First-principles data

r2SCAN+rVV10 run on InSiSb in P-3m1 finished: magnetic moment = 0.0 μB per atom
r2SCAN run on KTaB2O6 in #31, (010) slab finished: E_ads(H2O) on a metal or metalloid ion = -0.77 eV, E_ads(NH3) on a metal or metalloid ion = -0.59 eV, E_ads(H2O) − E_ads(NH3) on a metal or metalloid ion = -0.19 eV
r2SCAN run on AsIO5 in #9 finished: ion-clamped dielectric constant (r²SCAN) = 4.03
r2SCAN+rVV10 run on KGe3Te4 in Cmmm, (110) surface (remark: perhaps lowered by a distortion) finished: E_surf = 0.2 J/m²